Simulation summary

[r2SCAN with hybrid band edges] 4H-SiC with a Ta0.6Y0.4O2.1 overlayer (remark: a learned potential made the glass): hole barrier = 2.554 eV
[r2SCAN+rVV10] orthorhombic NiSb2(101) grown on tetragonal MoSi2(001): work of separation = 1.89 J/m², shortest distance across = 2.34 Å, contact potential = 0.12 eV
[r²SCAN] crystalline Hf3Pd on Al2O3 (remark: a learned potential made the glass; this method failed its lab check): effective work function = 3.833 eV
[r2SCAN+rVV10] Fd-3m ZrMo2(100) on Amm2 BaTiO3(010): shortest distance across = 2.05 Å, interface dipole = -0.13 eV
[r2SCAN+rVV10] hexagonal Er(0001) grown on cubic ScN(100) (remark: this method failed a lab check: work of separation): work of separation = 1.98 J/m²
[r2SCAN+rVV10] orthorhombic YGe3(010) grown on orthorhombic ZnSb(100) (remark: this method failed a lab check: work of separation): work of separation = 1.35 J/m²
[r2SCAN with HSE06 band edges] Yb/AlN(000-1) Schottky junction (remark: this method failed its lab check): electron barrier = 2.03 eV, hole barrier = 3.58 eV
[r2SCAN+rVV10 with HSE06 band edges] rhombohedral Sb(0001) on top of SiO2(101) (P41212) (remark: this method failed a lab check: a barrier's change between two metals on one substrate): electron barrier = 3.09 eV, hole barrier = 4.46 eV
[HSE06 with spin–orbit coupling] In0.25Al0.1875Ga0.5625P/Ga0.3125Al0.6875As heterostructure, coherently strained to (001)-oriented GaAs: electron barrier from the first layer into the second = 0.087 eV, hole barrier from the first layer into the second = -0.121 eV, theoretical first layer's gap = 1.988 eV, theoretical second layer's gap = 1.954 eV
[r2SCAN+rVV10] monolayer PbI2/Ti(10-10) (remark: the sheet didn't stay whole): unrelaxed work of separation = 2.251 J/m², spacing = 2.272 Å, work function of the contact = 3.946 eV, change of vacuum level on adding the sheet = 0.417 eV
[r2SCAN+rVV10 with HSE06 band edges] monolayer SnO/Ni(111) (remark: this method failed a lab check: a barrier's change between two contacts, against spectra): electron barrier = 1.676 eV, hole barrier = 2.313 eV
[r2SCAN with HSE06 band edges] Hf/AlAs(110) Schottky junction (remark: this method failed a lab check: a barrier's change between two contacts on one III–V crystal; this method failed a lab check: a barrier's change between two nitrides or other such compounds on Si or Ge): electron barrier = 0.56 eV, hole barrier = 1.44 eV
[r2SCAN with HSE06 band edges] ZrFe2/3C-SiC(001) Schottky junction (remark: this method failed its lab check): electron barrier = 0.54 eV, hole barrier = 1.68 eV
[r²SCAN] TiC(111)/4H-SiC(0001) interface with interstitial chlorine, 0.76×10¹⁴ atoms/cm² (remark: an idealized interface; this method failed its lab check on Si and Ge): segregation energy (from the interior of 4H-SiC) = -5.44 eV, segregation energy (from the interior of TiC) = 1.28 eV, shift of the electron barrier (doped less clean) = 0.01 eV
[r2SCAN+rVV10 with HSE06 band edges] cubic TmTl(111) on top of rhombohedral YOF(0001) (remark: this method failed a lab check: a barrier's change between two metals on one substrate; 4f levels left out): electron barrier = 0.80 eV, hole barrier = 5.86 eV
[r2SCAN+rVV10] tetragonal ZrO2(101) grown on cubic NiAl(111) (remark: this method missed its lab check): electronic permittivity of the film along the normal = 5.12